Calculated properties

Compound & Symmetry & Case & Method & Remark & Result \\
\hline
zincblende gallium antimonide & - & Ti_{Ga} defect, spin magnetic moments of 1 and 2 μB in charge states 0 and -1, respectively & HSE06 & - & mass-weighted lattice relaxation ΔQ between the 0 and -1 charge states 1.50 amu^½ Å; largest atomic displacement between the 0 and -1 charge states 0.04 Å \\
NbSi2 (niobium disilicide) & P6222 & vacancy-assisted lanthanum migration, replacing silicon, with a silicon-site vacancy as its partner & PBEsol on r²SCAN geometries & the same calculation in r2SCAN missed its lab check & diffusion activation energy at constant vacancy concentration -0.20 eV \\